Simulation summary

Formula; Space group; Functional; Computed least direct gap [eV]
orthorhombic Pb3O5C; Pna2_1; DFT-HSE06; 3.59
monoclinic AsTeI; C2/m; DFT-HSE06; 1.41